Calculated properties

With rev-vdW-DF2, we obtain for an ordered monolayer of the carboxylic acid C3H6O2 (R-COOH → RCOO* + ½ H2, R = ethyl) on Rh(111) (clean surface) (4.6 molecules per nm², 2 per cell) a mean number of surface anchoring bonds of 2 per molecule and a mean molecule–substrate oxygen–rhodium bond distance of 2.08 Å.